Computed values

We ran r²SCAN on CNNb2Ti2 [Pm] and found that its room-temperature resistivity is 58.5 μΩ cm. Measurements on TaB (Cmcm) find a resistivity of 100 μΩ cm (293 K). When CrB-type tantalum monoboride is calculated with r²SCAN, the room-temperature resistivity is 9.0 μΩ cm. When CuGa5Hf [P4/mmm] is calculated with r²SCAN, the room-temperature resistivity is 26.6 μΩ cm. When Ga3La [Pmmn] is calculated with PBEsol, the room-temperature resistivity is 27.0 μΩ cm. When CSc3Si [Pm-3m] is calculated with PBEsol, the room-temperature resistivity is 26.8 μΩ cm. We ran r²SCAN on MgPt3 [Pm-3m] and found that its room-temperature resistivity is 13.4 μΩ cm. When AlGaLaPd [R3m] is calculated with r²SCAN, the room-temperature resistivity is 32.6 μΩ cm. Experimentally, AlCTi2 (P63/mmc) has a resistivity of 22.6 μΩ cm (298 K, electrical conductivity). When AlCTi2 MAX phase [P6_3/mmc] is calculated with PBEsol, the room-temperature resistivity is 11.2 μΩ cm. We ran PBEsol on AuCu4La [F-43m] and found that its room-temperature resistivity is 23.1 μΩ cm. When AgCuZn2 [Pmmn] is calculated with PBEsol, the room-temperature resistivity is 5.8 μΩ cm. We ran r²SCAN on AgPt [P4/nmm] and found that its room-temperature resistivity is 9.7 μΩ cm. When MgScNi4 [F-43m] is calculated with PBEsol, the room-temperature resistivity is 12.8 μΩ cm. When Mo5W3 [P4mm] (on the lattice of Ta3Mo5) is calculated with PBEsol, the room-temperature resistivity is 7.4 μΩ cm. When BaLi2Ni3 [P6/mmm] is calculated with PBEsol, the room-temperature resistivity is 29.1 μΩ cm. When InMgPt2 [I4/mmm] is calculated with PBEsol, the room-temperature resistivity is 4.1 μΩ cm. When PdNi4Zn5 [P4/mmm] is calculated with r²SCAN, the room-temperature resistivity is 4.6 μΩ cm. We ran r²SCAN on AlMoRu [I4mm] and found that its room-temperature resistivity is 15.1 μΩ cm. When GePt2 [I4/mmm] (on the lattice of Pt2Si) is calculated with PBEsol, the room-temperature resistivity is 5.0 μΩ cm. We ran PBEsol on AsB3N2 [P3m1] (at 4 GPa) and found that its room-temperature resistivity is 16.0 μΩ cm. We ran PBEsol on CaAgCu4 [F-43m] and found that its room-temperature resistivity is 9.9 μΩ cm. When ZrTi3Ag4 [P4mm] is calculated with PBEsol, the room-temperature resistivity is 19.2 μΩ cm. We ran r²SCAN on Ti2SiGe3 [Amm2] (on the lattice of Mo2SiGe3) and found that its room-temperature resistivity is 26.0 μΩ cm. We ran r²SCAN on Al2Ni [P-62m] (on the lattice of IrAl2) and found that its room-temperature resistivity is 23.4 μΩ cm. We ran r²SCAN on V2PdAgS4 [P-3m1] (remark: doubtful) and found that its room-temperature resistivity is 105.5 μΩ cm. We ran r²SCAN on IrTaV2 [P4_2/mmc] and found that its room-temperature resistivity is 23.7 μΩ cm. We ran r²SCAN on Ba2CuSr2 [P4/mmm] and found that its room-temperature resistivity is 52.9 μΩ cm. When N4Ti3W [Cmm2] (on the lattice of WMo3N4) is calculated with PBEsol, the room-temperature resistivity is 63.0 μΩ cm. When GePt2Si [Pmn2_1] is calculated with r²SCAN, the room-temperature resistivity is 27.7 μΩ cm. When Ti2Ru3IrAl2 [I-4m2] is calculated with PBEsol, the room-temperature resistivity is 16.0 μΩ cm. When Zr4V2C3 [P31m] (on the lattice of Nb4V2C3) is calculated with PBEsol, the room-temperature resistivity is 60.7 μΩ cm. We ran r²SCAN on Ga2Sc3Zn [P4/mmm] and found that its room-temperature resistivity is 24.1 μΩ cm. We ran r²SCAN on Mo2RuNi [Cmmm] and found that its room-temperature resistivity is 13.0 μΩ cm.